Calculated properties

When Al3InP4 in P-43m (+1% biaxial strain in (001), no Poisson relaxation) is calculated with GLLB-SC, the CBM effective mass is 0.37 m₀. We ran LDA on GeSiO4 in C2 (-0.5% uniaxial strain along [001]) and found that its CBM effective mass is 0.62 m₀. We ran PBEsol on Zr3Si3N8 in R3 (remark: doubtful) and found that its CBM effective mass is 1.06 m₀. When Y2GeSnO7 in Cm (-2.25% (010) biaxial strain) is calculated with PBE, the CBM effective mass is 0.45 m₀. We ran r²SCAN on In4SiO8 in C2/m (under 1.5 GPa) and found that its CBM effective mass is 0.25 m₀. We ran PBE on Ca2ScVO6 in I4/m and found that its CBM effective mass is 1.00 m₀. When ZnSn3O4 in P4mm is calculated with rev-vdW-DF2, the CBM effective mass is 0.58 m₀. We ran GFN1-xTB (tight binding) on B2NP in Amm2 and found that its CBM effective mass is 0.56 m₀.